## monoclinic TaNbSiTe4 (space group P21/c, No. 14)
r2SCAN+rVV10 results
highest directional κL at 300 K (r2SCAN+vdW): 18.4 W/(m K)

## monoclinic ordered Cd0.25Zn0.75CN2 (space group C2, No. 5)
r2SCAN+rVV10 results
volume per atom: 12.2 Å3/atom

## orthorhombic Zr3CuO (space group Cmcm, No. 63)
DFT (r2SCAN) results
volume per atom: 16.4 Å3/atom

## tetragonal Be4AlAsSe4 (space group I-4, No. 82)
DFT (r2SCAN) results
high-frequency dielectric constant ε∞ (r2SCAN): 6.24

## Ti3C2S (space group P63/mmc), spin-orbit: if heavy
phonons alone in r2SCAN, at 300 K results
phonon-limited electrical resistivity at 300 K (r2SCAN, including any spin-orbit correction): 21.17 μΩ·cm
electron λ_mfp (300 K, r2SCAN, any SOC correction applied): 16.1 nm

## rhombohedral Bi6PoO12 (space group R-3, No. 148)
hybrid DFT (HSE06) results
calculated VBM–CBM gap: 2.16 eV

## rhombohedral HgInPSe (space group R3m, No. 160), (11-20) face
r2SCAN+rVV10 results
surface energy σ: 0.55 J m-2

## rhombohedral AlSi2C2N (space group R3m, No. 160), (10-11) face
DFT (r2SCAN) results
remark: may be polar
surface energy σ: 3.39 J m-2